Si(110) covered with hydrogen except at the reacting site, band of the symmetric Si-H stretch of SiH3 bonded to Ge (one mode per cell) at the reacting site before the step SiH3* → SiH* + H2(g) (at two bonded surface atoms (Ge-SiH3 and Ge-H)), 1.3 nm² cell; r²SCAN+rVV10; vibrational frequency in the harmonic approximation: 2195 cm-1; anharmonic wavenumber estimated from a Morse potential: 2118 cm-1; harmonic vibrational frequency upon H-to-D isotopic substitution: 1564 cm-1
amorphous SiO2 surface with 4.1 OH groups per nm², band of the antisymmetric C-H stretch of CH3 bonded to Si (4 modes per cell) at the reacting site after the step O-H* + SiMe3(NMe2) → O-SiMe2(NMe2)* + CH4, 1.5 nm² cell; PBEsol (remark: such values missed their lab check in r2SCAN+rVV10; one small patch, and a learned potential made the glass; the product may have lower forms); intensity-weighted mean harmonic frequency: 3036 cm-1